First-principles data

Within rev-vdW-DF2, the SiH2Cl2* → SiH2Cl* + Cl* elementary reaction on Si-terminated PtSi ((011) facet, axes b < a < c) with an Si precoverage of 15.8 per nm² (A = 1.58 nm²) (remark: the search may have missed a lower arrangement of the layer) is found to have a Si-Cl separation at the saddle point for the dissociating bond of 2.21 Å, an imaginary frequency of the transition state (magnitude, rigid slab) of 83 cm^-1, a transition-state net Bader charge of the adsorbate of -0.32 e and a ZPE correction to the forward barrier of -0.02 eV.
Within DFT-HSE06, the Ca_Hf–Zr_Hf pair in monoclinic hafnium(IV) oxide in #14 (charge -1, spin 1/2, about C1 symmetry, nucleus: Zr with 7 O at 1.95 to 2.30 Å, part of the defect, 3.83 Å from the atom with the most spin) (remark: this charge is never the stable one) is found to have a N↑ − N↓ in the atom's Voronoi cell of 0.000 electrons.
Within HISS, the N_Si–Ni_i pair in elemental silicon (spin magnetic moments of 0 and 1 μB in charge states +1 and 0, respectively, metastable in charge state 0) (remark: a lower electronic state was found; such barriers missed their lab check, and real ones can be far lower) is found to have an Eb,p (classical, CC diagram, q = 0 before capture) of 0.00 eV and a hole capture barrier from Marcus theory (initial charge state 0) of 0.01 eV.
Within r2SCAN molecular dynamics, the recoil ejection of Cl from the surface of initially bare TiN(111), ending in Ti, then modified (N replaced by 3 Cl: 1.1 per nm²) (individual trajectory of chlorine recoiling perpendicularly outward from the very top of the slab, initial kinetic energy 5.44 eV, 3 Cl–Ti bonds to the surface, 0 K, 0.93 nm² cell) is found to have a restoring force on Cl at 9.78 fs of 2.23 eV/Å, a restoring force on Cl at 21.14 fs of 2.16 eV/Å, a restoring force on Cl at 34.5 fs of 1.69 eV/Å, a restoring force on Cl at 47.62 fs of 1.26 eV/Å, a restoring force on Cl at 64.46 fs of 0.80 eV/Å and a restoring force on Cl at 86.91 fs of 0.35 eV/Å.
A Ga atom (bonded to 5 O; 3.74 Å from the defect) at interstitial H (charge -1; as a hydroxyl; nearest metals Ga at 2.4 Å, Ga at 2.6 Å, Ga at 3.0 Å, Ga at 3.4 Å and Ga at 3.4 Å) in glassy Ga2O3 was studied in HSE06 on r2SCAN geometries (remark: such values missed their lab check; a learned potential made the glass; metals trap two of the electrons; includes a lasting rearrangement of the glass), where its C_Q (e²qQ/h) of ⁷¹Ga equals -23.6 MHz.
Si randomly substituted for Al in IrAl in #221 (6.1 defects per 100 lattice sites, i.e. 12% of the Al sublattice) was studied in DFT-PBEsol (remark: a cell changed shape, which a film might not allow), where its density ρ equals 13.6 g/cm^3 and its relative volume difference from the pristine crystal with the same number of sites (uncertain by 0.5 percentage points or more) equals 0.2 %.
the protonolysis reaction MoF6(g) + CH3SH(g) → Mo(CH3S)F5(g) + HF(g) was studied in transition-state theory with Eckart tunneling on ωB97M-V//ωB97X-D3(BJ) (remark: this method missed its lab check on rates), where its log10(k∞/k_coll) at 100 °C equals -14.3, its log10(k∞/k_coll) at 200 °C equals -12.3, its log10(k∞/k_coll) at 300 °C equals -11.0 and its log10(k∞/k_coll) at 400 °C equals -10.1.
Within r2SCAN+rVV10, monoclinic P21/c ZrO2 co-doped with Ga (3.12%) and V (3.12%) on the cation sublattice (σ = 0, single SQS configuration, Zr30GaVO64) (remark: not checked against measurements) is found to have a BH of 190 GPa and a Hill-averaged shear modulus of 82 GPa.
Within HSE06 (relaxed in HSE06), Cl on O's site in amorphous In-Ga-Zn oxide (In:Ga:Zn = 10:1:1) (mean over sites) (remark: a learned potential made the glass; not checked against measurements; the sites that gave a value needn't be typical; some of the neutral vacancies are shallow in r2SCAN, and may ionise in a larger cell) is found to have a Fermi level, counted upwards from the conduction band minimum, at which the ion takes two electrons and parts into a neutral O vacancy and a distant ion (charge +1) of 0.56 eV.
Within PBEsol ΔSCF on r2SCAN geometries, an added O atom (bonded to 4 Ti at 2.01 to 2.31 Å; 0.3 Å into the electrode from the electrode's outer plane) at O on N's site (0.3 Å into the electrode from the electrode's outer plane) in a stack of m-phase HfO2(010) film between TiN(001) contacts with 7.5 added oxygen atoms per square nanometer (remark: atoms' shifts narrowly missed their lab check; one small model of the interface) is found to have an O 1s core-electron binding energy (CEBE) from the Fermi level, with one-line calibration to experiment of 530.28 eV.
Within r2SCAN on HSE06 geometries, Sc on Ga's site next to interstitial F in wurtzite GaN in P63mc (charge 0, spin 1/2, about Cs symmetry, nucleus: Ga with 4 N at 1.95 to 1.96 Å, 2.7 Å from the atom with the most spin) (remark: this charge is never the stable one; the isotropic part lacks core polarization; in a test radical the isotropic part was over 25% off the all-electron value) is found to have an isotropic hyperfine parameter a(⁶⁹Ga) of -24.9 MHz and a ⁶⁹Ga anisotropic hyperfine parameter b (A∥ = a + 2b) of 0.61 MHz.
Within rev-vdW-DF2, the reaction Ru(C6H6)(chd)* + O* → Ru(C6H6)* + cyclo[CH(O)CH2CH2CHCHCH]* on Ru(10-11) (chd: 1,3-cyclohexadiene) (remark: this method puts whole depositions too far uphill; an adsorbate's ring lies on the surface, and has nearly left its metal) is found to have an energy change of the surface reaction, each species adsorbed on its own of -2.09 eV.
Within ωB97M-V/C-PCM//B3LYP-D4, the aqueous cleavage of the Si-O bond of Si(OH)3-OSi(OH)3 (a cluster model of SiO2) by HF (1 further explicit water, etchant at 1 mol/L, associative path) (remark: this method missed its lab check; the change with temperature is unreliable) is found to have a log10 k (Eyring, per bond, k in s⁻¹, 80 °C, 1 M etchant) of 0.6.
Within DFT-HSE06, Ag on Zn's site next to interstitial H in wurtzite ZnO in P63mc (charge +1, spin 1/2, about Cs symmetry, nucleus: Ag with 3 O at 2.02 to 2.17 Å and 1 H at 2.05 Å, part of the defect and with the most spin) (remark: transition-metal guests' couplings missed their lab check; sensitive to the k-mesh; the orbital term is left out, and may be large) is found to have a principal ¹⁰⁷Ag hyperfine coupling constant of smallest magnitude of -0.46 MHz, a middle principal value of A(¹⁰⁷Ag) by magnitude of -21.7 MHz, a ¹⁰⁷Ag A-tensor principal component (largest in magnitude) of 65.1 MHz and an A_iso core-polarization term for ¹⁰⁷Ag of 14.3 MHz.
Within ωB97M-V/C-PCM//B3LYP-D4, Ga–O bond cleavage in Ga(OH)2(H2O)-OGa(OH)2(H2O) (a cluster model of Ga2O3) by H3PO4 in aqueous solution (with 3 extra explicit water molecules and 1 M etchant, route where the new group first attaches to the metal) (remark: this method missed its lab check; the change with temperature is unreliable; the metal has fewer neighbors than in many solids, so may react far more easily than its film; the metal may hold too few waters; ωB97M-V's barriers on metals are below measured ones; forms with a further bridge, which can be much lower, were left out) is found to have a log10 k (Eyring, per bond, k in s⁻¹, 80 °C, 1 M etchant) of 7.6 and a log10 k (Eyring, per bond, k in s⁻¹, 160 °C, 1 M etchant) of 8.6.
The etch reaction ZnF2(s) + CH3CN(g) → ZnF2(CH3CN)(g) of solid ZnF2 in P42/mnm was studied in HSE06-D3(BJ)//r2SCAN+rVV10 (remark: only r2SCAN+rVV10 has a lab check's verdict), where its overall reaction energy per atom removed equals 1.93 eV.